Computed values

formula; space group; system; theory; remark; result
Kr; Fm-3m; at 2 GPa; LDA; -; average volume per atom 32.0 Å^3/atom
Cu6Pd2BiSb; P-6m2; -; PET-OMAD-S (machine-learned potential); without LO-TO splitting; top zone-centre optical mode 244 1/cm
BaAuP; P-6m2; +0.5% uniaxial strain along [0001]; LDA; -; calculated VBM–CBM gap 0.00 eV
WTaRe2Te8; Imm2, #44; -; rev-vdW-DF2; -; E_form 0.00 eV atom⁻¹
Ca3Ni7SiGe; R-3m, #166; R-3m ordering, 0% unlike pairs; HSE06; doubtful: it includes the strain energy of another functional's geometry; energy difference ΔE with respect to the R3m ordered configuration -3.518 meV per atom
Ti2Se3Te; P-6m2, #187; [0001] axis strained uniaxially by -2.4%; rSCAN; -; calculated VBM–CBM gap 0.00 eV
CdCoF5; Immm, #71; alternating spin-up and spin-down (001) planes; LDA; -; net magnetic moment μ 0.00 μ_B/atom
SrAuO2; C2/m; -; SCAN; doubtful: it includes the strain energy of another functional's geometry; E_form -1.78 eV atom⁻¹
GaBN2; Aem2, #39; at 2 gigapascals; LDA; -; calculated direct gap E_g,dir 3.332 eV
Co4P6N12O; I-43m; -; HSE06; not the ground state; calculated VBM–CBM gap 3.95 eV
BaPdGa; P21/c, #14; -; SevenNet-0 (machine-learned potential); -; E_form -0.69 eV atom⁻¹
RuTi2O6; P312, #149; (0001) biaxial strain, ε = +0.75%; mBEEF; -; net magnetic moment μ 0.22 μ_B/atom
SrLaAgS2Se; Cmcm; -; MACE-MPA-0 (machine-learned potential); -; E_form -1.62 eV atom⁻¹
Hf2ZrTiO8; C2/m, #12; (001) biaxial strain, ε = +1%; DD-r²SCANH; -; calculated direct gap E_g,dir 4.564 eV
ScZrN2; P4/mmm, #123; -; HSE06; -; calculated VBM–CBM gap 0.00 eV
SiI3F; Pnma, #62; at 4.5 gigapascals; rVV10; doubtful; CBM effective mass 0.64 m_e
InBi2Se4; R-3m, #166; -; r²SCAN+rVV10; -; E_form -0.44 eV atom⁻¹
AuInS2; P42/m, #84; (001) biaxial strain, ε = +0.5%; PBEsol; doubtful: it relaxed to a cell whose proportions differ from the given one's by over 8%; average volume per atom 29.1 Å^3/atom
ZnAu; P4/mmm, #123; in the unit cell of TaAu; PBEsol; -; "second-order elastic constant C13 65.77 GPa; second-order elastic constant C33 79.42 GPa; second-order elastic constant C44 9.71 GPa; Poisson's ratio (Voigt–Reuss–Hill average) 0.428; polycrystalline longitudinal sound velocity 2.697 km s⁻¹; polycrystalline transverse sound velocity 0.957 km s⁻¹"
TaPt2Se3Te3; Cm, #8; at 8 gigapascals; r²SCAN+D3(BJ)-ATM+SOC; -; N(E) within ~0.2 eV of E_F 0.484 states/eV per atom
SrCuSb; P63/mmc; -; PBEsol; -; average volume per atom 25.2 Å^3/atom
In5GaAs3Sb3; Pmm2, #25; (100) biaxial strain, ε = -0.75%; r²SCAN; -; average volume per atom 30.5 Å^3/atom
HfZnPd6; P4/mmm, #123; -; PBEsol; doubtful: the average over energy may be far from the value at the Fermi level itself, and can even change the other way; N(E) within ~0.4 eV of E_F 0.648 states/eV per atom
NbW4S9Te; R3m, #160; -; BEEF-vdW; -; N(E) within ~0.4 eV of E_F 0.187 states/eV per atom